Simulation summary

amorphous InGaO_x (In/Ga = 1/2), O atom (neighbours Ga at 1.82 Å (which has 4 O), Ga at 1.88 Å (4 O), In at 2.15 Å (4 O); 2.87 Å from the defect) at an O vacancy (charge +1; the missing O was bonded to 1 In and 3 Ga; nearest metals In at 2.0 Å, Ga at 2.1 Å, Ga at 2.2 Å, Ga at 2.4 Å and Ga at 3.1 Å) by LAK on r2SCAN geometries (remark: a learned potential made the glass; this form is never the stable one in HSE06) → Ns↑ − Ns↓ in the atom's PAW sphere 0.012 electrons, atomic p spin population (PAW sphere) 0.062 electrons
gaseous AlMe2(OAc), name: (acetato)dimethylaluminium by binary-encounter-Bethe (BEB) theory on Hartree-Fock orbitals with an ωB97M-V threshold (remark: not checked against measurements) → electron-impact TICS at 70 eV 15.0 Å², electron-impact TICS at 100 eV 14.8 Å², electron-impact TICS at 200 eV 12.0 Å², electron-impact TICS at 500 eV 7.15 Å², electron-impact TICS at 1000 eV 4.36 Å²
C (space group Fd-3m, cubic), Al_C-H_i, in its lowest form at each charge by r2SCAN → defect relaxation volume for q = 0 12.4 Å^3, (dE_f/dε_∥)_min over orientations, (001) biaxial strain, tension positive, q = 0 -651 meV/%, biaxial strain coefficient of the defect formation energy ((001) plane, tensile positive), highest value over all orientations, charge state 0 -574 meV/%, dE_f/dε for uniaxial stress ∥ [110] (ε > 0 in tension, q = 0, min. over orientations) -365 meV/%, strain sensitivity of the defect formation energy under [110] uniaxial tensile stress, signed maximum over orientations (q = 0) -201 meV/%
the gas-phase ion-pair formation e⁻ + Si(CH2SiMe3)Cl3 → Si(CH2SiMe3)Cl2⁺ + Cl⁻ + e⁻ by B2GP-PLYP-D3(BJ)//ωB97X-D3(BJ) (remark: not checked against measurements) → thermodynamic threshold (T = 0 K) 7.88 eV
a-InGaZnO4 (6.9 OH/nm²), Cl atom (bonded to Si; accepting 2 H bonds from O) of intact adsorbed SiH2Cl2, coverage 0.86 per nm² by r2SCAN ΔSCF on r2SCAN+rVV10 geometries (remark: not checked against measurements; one small patch, and a learned potential made the glass; the surface is metastable, as it has a lower form; at best metastable, as a reacted form is lower) → EB(Cl 2p3/2) − EB(Cl 2p3/2, Cl bonded to Si in SiH2Cl2 gas) -2.98 eV, initial-state contribution to the chlorine 2p3/2 chemical shift from chlorine bonded to silicon in SiH2Cl2 vapour -1.53 eV, final-state relaxation contribution to the Cl 2p3/2 chemical shift from chlorine bonded to silicon in the free SiH2Cl2 molecule -1.45 eV
amorphous In-Ga-Zn oxide (In:Ga:Zn = 1:1:4), 11 O atoms (those within 4 Å of the defect) at an O vacancy holding one H (charge -1; as H on metal; the missing O was bonded to 1 In and 2 Zn; nearest metals Zn at 1.9 Å, Zn at 1.9 Å, In at 2.5 Å, Zn at 3.0 Å and Ga at 3.1 Å) by r2SCAN (remark: not checked against measurements; a learned potential made the glass; metals trap two of the electrons, and in HSE06 such forms are almost never as stable as charge +1; includes a lasting rearrangement of the glass; without the cell's charged background, about 0.2 eV higher per unit of positive charge) → mean initial-state ΔEB(O 1s) relative to the same atoms with no defect -0.18 eV
F⁻ + CF2OCFCF2⁺ ion-pair channel of gas-phase CF3OCF=CF2 under electron impact, parent molecule: perfluoro(methyl vinyl ether) by PBE0-D3(BJ)//ωB97X-D3(BJ) (remark: not checked against measurements) → thermodynamic threshold (T = 0 K) 10.03 eV
clean platinum (111) surface, reaction MoCl5 → MoCl4* + Cl* at a full inhibitor layer of trimethoxy(propyl)silane (bound by Si(nPr)(OMe)3 → SiC6H15O3* + ½ H2; 1.8 per nm²), 1.67 nm² cell by rev-vdW-DF2//r2SCAN+rVV10 (remark: not checked against measurements; its electronic state is in doubt; the inhibitors move aside, over an unknown barrier) → final-state energy with products adsorbed, relative to reactants at infinite separation -1.61 eV
CaF2 (calcium fluoride) (space group Fm-3m, cubic), point defect S_F, in the growth that favours it most, with chemical potentials relative to the elements of 0 eV for S and -3.91 eV for F by r2SCAN with HSE06 band edges (remark: an unsure finite-size correction; not checked against measurements) → formation energy (charge +5, Fermi level at VBM) -7.20 eV, formation energy (charge +4, Fermi level at VBM) -6.05 eV, formation energy (charge +3, Fermi level at VBM) -5.12 eV
crystalline Cr(C6H6)2, molecular crystal, space group Pa-3, 4 formula units per primitive cell by rev-vdW-DF2 (remark: this method missed its lab check on differences between like compounds; this functional's sublimation energies depend on the pseudopotentials) → electronic sublimation energy (no vibrational corrections) 94.2 kJ/mol, ΔH_sub(298 K) 89.3 kJ/mol, E(unrelaxed isolated molecule) − E(crystal per molecule) 94.9 kJ/mol, molecular relaxation energy (gas-phase minimum minus isolated molecule at its crystal geometry) -0.8 kJ/mol
gaseous Ru(CO)2(PH3)⁺, doublet, cation of: dicarbonyl(phosphine)ruthenium by ωB97X-D3(BJ) → Hirshfeld fragment spin of the phosphane ligand 0.01
the gas-phase dissociative electron attachment e⁻ + GaMe2(dmp) → GaMe2⁻ + dmp, dmp: 3-dimethylaminopropyl by ωB97M-V//ωB97X-D3(BJ) (remark: not checked against measurements) → thermodynamic threshold (T = 0 K) 2.86 eV
Ge (space group Fd-3m), in uniaxial strain normal to (111), lateral lattice held by PBEsol → true stress σ at a tensile strain of 1.2% 1.68 GPa, true stress σ at a tensile strain of 3% 4.04 GPa, true stress σ at a tensile strain of 6% 7.42 GPa, true stress σ at a tensile strain of 9% 10.1 GPa, true stress σ at a tensile strain of 12% 11.9 GPa, true stress σ at a tensile strain of 15% 13.1 GPa
a shorted capacitor of polar (Pca21) Hf0.5Zr0.5O2 (111) between Ru(0001) electrodes, 6 cation planes thick, ordered alloy, hcp Ru strained to fit the film, abrupt single-domain model, polarization counted from cubic fluorite, with 1/2 N added for each outermost cation at its top interface, polarized toward the top interface, planes counted from the interface that the polarization points away from by r2SCAN+rVV10 (remark: not checked against measurements) → DOS at the Fermi level in cation layer 1 0.077 per eV per cation, DOS at the Fermi level in cation layer 2 0.0044 per eV per cation, DOS at the Fermi level in cation layer 3 0.00021 per eV per cation, DOS at the Fermi level in cation layer 4 0.00014 per eV per cation, DOS at the Fermi level in cation layer 5 0.0029 per eV per cation, DOS at the Fermi level in cation layer 6 0.059 per eV per cation
O solute at the (11-21)[1-100] STGB in hcp Ru, interstitial, 2.39 solute atoms per nm² by LAK + Landauer transport (remark: the same calculation in r2SCAN missed its lab check on pure metals' clean boundaries) → added area-specific resistance vs. the undoped boundary 0.168 fΩ m², resistance–area product (RA) 0.566 fΩ m², mean electron reflectance 47.1 %, Landauer conductance per unit area 0.8311 ×10¹⁵ S/m²
Ir(EtCp)(chd) adsorbed on Ir(211), chd: 1,3-cyclohexadiene by rev-vdW-DF2 → adsorption-induced change in zero-point energy -0.1 eV, adsorbate net charge from Bader charge analysis -0.14 e, adsorbate-induced work function change, one adsorbate per 1.82 nm² -1.03 eV, highest harmonic vibrational frequency of the adsorbate 3078 cm⁻¹